DFT results

[r²SCAN] a-GaZnO (Ga:Zn = 1:2), Ga atom (bonded to 4 O; 2.66 Å from the defect) at interstitial H (charge -1; as a hydroxyl; nearest metals Ga at 2.5 Å, Zn at 2.6 Å, Ga at 2.7 Å, Zn at 2.7 Å and Zn at 2.7 Å) (remark: such values missed their lab check; a learned potential made the glass; metals trap two of the electrons, and in HSE06 such forms are almost never as stable as charge +1; the sign means little, as η is near 1): ⁷¹Ga C_Q = 13.3 MHz, electric field gradient asymmetry parameter = 0.95
[r2SCAN+rVV10] GaS multilayer of 4 layers with stacking sequence AbbA, CaaC, AccA, CaaC, atomic planes listed from the bottom, A/B/C for anions and a/b/c for cations: lattice constant (fixed at the monolayer value) = 3.576 Å